First-principles data

Cu1 F7 Tl1 Zr1 (space group #63) by r2SCAN -> volume 14.8 Å³ per atom